Sc2FeRu3C2P2 [Cm], (100) in-plane biaxial strain of -0.8%
functional: DFT (PBEsol)
density of states within about 0.2 eV of the Fermi energy: 0.402 states/eV per atom
E_strain: 1.456 meV per atom
mean in-plane normal stress in the tension-positive convention: -2.063 GPa

ZrSi3C2Ge2 [P-4m2]
functional: DFT (PBEsol)
density of states within about 0.2 eV of the Fermi energy: 0.344 states/eV per atom

SrAsF [Cmcm], lattice parameters set to BaAsF values
functional: DFT (PBEsol)
remark: doubtful: the k-mesh, or the interpolation on it, may be too coarse
density of states within about 0.2 eV of the Fermi energy: 0.154 states/eV per atom

SnHf2S5Te [P3m1]
functional: rMS-RPBEl
density of states within about 0.2 eV of the Fermi energy: 0.313 states/eV per atom

Cu3Au-type PtCu3, (110) in-plane biaxial strain of -2%
functional: DFT-LDA
density of states within about 0.2 eV of the Fermi energy: 0.443 states/eV per atom

ZrNb9 [P4/mmm]
functional: DFT (r2SCAN)
density of states within about 0.2 eV of the Fermi energy: 1.501 states/eV per atom

SnSTe [P2/m]
functional: DFT (PBEsol)
density of states within about 0.2 eV of the Fermi energy: 0.210 states/eV per atom

CaCo5 [P6/mmm], [11-20], [1-100] shear strain component = +2.4%
functional: DFT (PBEsol)
density of states within about 0.2 eV of the Fermi energy: 1.502 states/eV per atom
degree of spin polarisation around EF: -81.96 %
highest spin moment of any atom: 1.641 μB
E_strain: 1.157 meV per atom
shearing stress: 1.209 GPa

Zr4BN3 [Pm-3m], under 2 GPa
functional: DFT (PBEsol)
density of states within about 0.2 eV of the Fermi energy: 0.311 states/eV per atom

Zr2VNiGe2 [P-4m2]
functional: DFT (r2SCAN)
density of states within about 0.2 eV of the Fermi energy: 0.592 states/eV per atom
degree of spin polarisation around EF: 15.64 %
highest spin moment of any atom: 1.374 μB

ZnPbTeO6 [P312]
functional: DFT (PBEsol)
density of states within about 0.2 eV of the Fermi energy: 0.300 states/eV per atom

TaIrCo6 [P4/mmm]
functional: DFT (r2SCAN)
density of states within about 0.2 eV of the Fermi energy: 0.795 states/eV per atom
degree of spin polarisation around EF: -67.57 %
highest spin moment of any atom: 1.837 μB

B2 RhAl [Pm-3m], +0.75% biaxial strain in the (001) plane
functional: mBEEF
density of states within about 0.2 eV of the Fermi energy: 0.267 states/eV per atom
⟨vF⟩: 5.526 10⁵ m/s
E_strain: 1.484 meV per atom
mean in-plane normal stress in the tension-positive convention: 2.952 GPa

InGa2 [I4/mmm], (001) in-plane biaxial strain of +2%
functional: LDA (VWN)
density of states within about 0.2 eV of the Fermi energy: 0.423 states/eV per atom
⟨vF⟩: 13.03 10⁵ m/s

PbZn2SnTe4 [Pmmm]
functional: DFT (r2SCAN)
remark: doubtful: the average over energy may be far from the value at the Fermi level itself, and can even change the other way
density of states within about 0.2 eV of the Fermi energy: 0.231 states/eV per atom

Ta2C [I4/mcm]
functional: DFT (r2SCAN)
density of states within about 0.2 eV of the Fermi energy: 0.426 states/eV per atom

Zr2AuIn3 [R-3m]
functional: MS2
density of states within about 0.2 eV of the Fermi energy: 0.575 states/eV per atom

TlGaSTe [P3m1], +2% biaxial strain in the (0001) plane
functional: rev-vdW-DF2
density of states within about 0.2 eV of the Fermi energy: 0.119 states/eV per atom
E_strain: 3.877 meV per atom
mean in-plane normal stress in the tension-positive convention: 1.096 GPa

SnGe4C [Cm], -1.5% strain along [001], no Poisson relaxation
functional: DFT (PBEsol)
density of states within about 0.2 eV of the Fermi energy: 0.095 states/eV per atom
E_strain: 1.968 meV per atom
uniaxial stress (tension positive): -1.979 GPa

VCu3 [Pm-3m], lattice parameters set to VIr3 values
functional: hybrid DFT (HSE06)
density of states within about 0.2 eV of the Fermi energy: 0.274 states/eV per atom
degree of spin polarisation around EF: -20.82 %
highest spin moment of any atom: 2.787 μB

TiHfCN [R3m]
functional: SCAN
density of states within about 0.2 eV of the Fermi energy: 0.289 states/eV per atom
⟨vF⟩: 6.818 10⁵ m/s

LaPdInGa2 [Imm2], +3% biaxial strain in the (100) plane
functional: DFT (PBEsol)
density of states within about 0.2 eV of the Fermi energy: 0.551 states/eV per atom
E_strain: 15.52 meV per atom
mean in-plane normal stress in the tension-positive convention: 3.791 GPa

Sc3RuIr2Al3 [P-62m]
functional: DFT (r2SCAN)
remark: doubtful
density of states within about 0.2 eV of the Fermi energy: 0.736 states/eV per atom

TiMoS2Te2 [P3m1], on the lattice of ZrMoS2Te2
functional: rev-vdW-DF2
density of states within about 0.2 eV of the Fermi energy: 0.421 states/eV per atom